Simulation summary

TaW2Ti2 [No. 139], on the lattice of TaW2Mo2 | PBEsol | basal-plane resistivity due to electron-phonon scattering at 300 K 28.77 uOhm cm | c-axis ρe-ph at 300 K 57.30 uOhm cm | e-ph coupling constant 1.112 | average distance an electron travels between collisions at 300 K 2.227 nm
CsKPdC2 [P3m1], on the lattice of RbKPdC2 | r2SCAN (remark: without LO-TO splitting) | maximum zone-center phonon frequency (no LO-TO splitting) 1885 cm^-1
Sc2HfIr2 [No. 164], +1.5% uniaxial strain along [11-20] | vdW-DF3-opt2 | density of states within about 0.2 eV of the Fermi energy 0.601 states/eV per atom | total energy per atom referenced to zero strain 1.803 meV/atom | uniaxial stress (tension positive) 2.074 GPa
Ta3In [No. 123] | MS2 | atomic volume 18.4 Å3/atom